DFT results

trigonal ordered In0.25Ga0.25Al0.5N (P3m1), 1 + 1 superlattice by MACE-MPA-0 (machine-learned potential) -> cell volume per atom 12.2 Å³ per atom
VCrMo2N4 (P-3m1), 1 + 1 superlattice by PBEsol (remark: doubtful) -> formation enthalpy -1.05 eV atom⁻¹
Pd by LDA (VWN) (remark: doubtful) -> electronic density of states near the Fermi level (within about 0.4 eV) 1.626 states/eV per atom
tin selenide SnSe2, two-dimensional structure, two layers, parallel, Se over Sn by HSE06@PBE -> electron affinity 5.33 eV
orthorhombic ordered Mo0.5W0.5GeSi (Cmmm), 1 + 1 superlattice by PBEsol -> electronic density of states near the Fermi level (within about 0.4 eV) 0.207 states/eV per atom
orthorhombic Co2 Fe1 Mn1 Ni2 Pt2 (Pmmm), 1 + 1 superlattice by r²SCAN -> electronic density of states near the Fermi level (within about 0.4 eV) 0.656 states/eV per atom, degree of spin polarisation around EF -47.75 %, largest local magnetic moment (spin contribution) 3.736 μ_B
Pb2GeSn (P3m1) by r²SCAN -> electronic density of states near the Fermi level (within about 0.4 eV) 0.244 states/eV per atom
tungsten selenide WSe2, two-dimensional structure, two layers, turned 180°, Se over Se by rev-vdW-DF2 -> electron affinity 3.85 eV
Cd4S2TeSe (Pm), 1 + 1 superlattice by Stillinger-Weber (force field) -> arithmetic mean of the Voigt and Reuss shear moduli 31.18 GPa, Young's modulus (Voigt–Reuss–Hill average) 78.38 GPa, isotropic Poisson ratio (VRH) 0.257, vL (polycrystal) 4.198 km s⁻¹, isotropic aggregate VS 2.401 km s⁻¹, Debye temperature from elastic wave velocities 262.7 K
rhombohedral Ca1 Cl1 N1 Sr1 (R3m) by PET-MAD-S 1.6+D3(BJ) (machine-learned potential) -> formation enthalpy -1.83 eV atom⁻¹
As1 Br1 V1, two-dimensional structure, two layers, turned 180°, As over V by PBE+D3(BJ) -> lattice parameter a 3.310 Å, avg. NN distance rNN 2.507 Å, thickness between the outermost atoms 9.569 Å, interlayer separation d (center to center) 6.277 Å
fluorite-type BaCl2 by PBE -> formation enthalpy -2.62 eV atom⁻¹; vs observed: BaCl2 (α, Pnma): formation enthalpy = -858.6 kJ/mol (298.15 K, solution calorimetry)